{"compound": "Ru(101̄0) slab with a single Mo-for-Ru substitution at 4.6 Å depth", "method": "RPBE on rescaled rev-vdW-DF2 geometries", "remark": "the same calculation in rev-vdW-DF2 missed its lab check on pure metals", "Mo-for-Ru substitution energy vs. solid molybdenum and ruthenium [eV]": -0.25}
{"compound": "Ti in place of Hf at the 180° domain wall on (100) in polar orthorhombic (Pca21) HfO2", "system": "with the tetragonal pattern kept and the polar layers in register, charge 0, defect at (0, 0, 0) of the non-polar parent's cell, one defect per 51 Å² of wall", "method": "HSE06 on r2SCAN+rVV10 geometries", "remark": "not checked against measurements", "absolute domain-to-domain energy difference of the defect [eV]": 0.003}
{"compound": "uncharged aqueous species [Zr(H₂PO₂)(OH)₃(H₂O)₂]", "system": "distorted octahedral, singlet, ligand bound by 1 O; ligand, in any protonation state: hypophosphite", "method": "B3LYP-D4/C-PCM with no outer waters", "bond length between Zr and the ligand O atom [Å]": 2.144, "d_min(Zr–OH) [Å]": 1.998, "length of the longest zirconium–hydroxide bond [Å]": 2.004, "distance from Zr to the nearest coordinated water oxygen [Å]": 2.328, "Zr–H2O bond length (max) [Å]": 2.366}
{"compound": "Langmuir–Hinshelwood step MoF₆* + AlH₂* → MoF₅* + AlH₂F* on Mo(110)", "method": "harmonic transition-state theory on rev-vdW-DF2", "remark": "this method missed its lab check on barriers; an adsorbed state has a lower form, perhaps behind a barrier; a lower path, on which other bonds change too, may exist; only an estimate, as no saddle converged", "common logarithm of the rate constant of the forward reaction in s⁻¹ per site, at 200 °C and unit coverages": 9.7, "common logarithm of the rate constant of the forward reaction in s⁻¹ per site, at 300 °C and unit coverages": 10.1, "common logarithm of the rate constant of the forward reaction in s⁻¹ per site, at 400 °C and unit coverages": 10.3}